{"formula": "Zn2TeS", "sg": "Cm", "case": "Te on Zn's site, site 2a at 0.23 0 0.75", "xc": "r2SCAN with HSE06 band edges", "(+2/+1) charge transition level above the VBM [eV]": 0.07, "(+2/+1) charge transition level below the CBM [eV]": 2.03, "(+1/0) charge transition level above the VBM [eV]": 0.74, "(+1/0) charge transition level below the CBM [eV]": 1.36, "(0/-1) charge transition level above the VBM [eV]": 1.21, "(0/-1) charge transition level below the CBM [eV]": 0.89}
{"formula": "ZnBa2F6", "sg": "I4/mmm", "case": "Ba-site Er", "xc": "r2SCAN with HSE06 band edges", "remark": "4f levels left out", "(+1/-1) charge transition level above the VBM [eV]": 5.38, "(+1/-1) charge transition level below the CBM [eV]": 1.96}